Simulation summary

crystal  symmetry  system  theory  remark  principal ¹³C hyperfine value (smallest in size) [MHz]  principal ¹³C hyperfine value (middle in size) [MHz]  principal ¹³C hyperfine value (largest in size) [MHz]  core-polarization part of the isotropic ¹³C hyperfine coupling [MHz]
cubic C  Fd3̄m, cubic  substitutional O impurity neighboring a substitutional Sn impurity, charge +1, spin 1/2, about Cs symmetry, nucleus: C with 4 C at 1.49 to 1.55 Å, 1.49 Å from the atom with the most spin, mean of 2 alike  HSE06 hybrid DFT  -  -20.3  -25.2  -26.9  1.70
4H-SiC  P6₃mc, hexagonal  S-for-C substitution neighboring a Ti-for-Si substitution, 4H polytype, charge +1, spin 1/2, on the quasi-cubic site of C and the quasi-cubic site of Si, about Cs symmetry, nucleus: C with 4 Si at 1.87 to 1.89 Å, 4.05 Å from the atom with the most spin, mean of 2 alike  HSE06 hybrid DFT  not fully relaxed  11.4  11.6  14.4  -0.61